{"compound": "CH3OH* → CH3O* + H* on Rh(111) at a MeCp precoverage of 1.9 nm⁻²", "system": "cell cross-section 1.57 nm^2", "method": "rev-vdW-DF2", "O-H distance in the transition state (breaking bond) [Å]": 1.50, "magnitude of the transition state's imaginary frequency (rigid slab) [cm-1]": 560, "net Bader charge on the adsorbate in the transition state [e]": -0.33, "zero-point correction to the forward barrier [eV]": -0.19}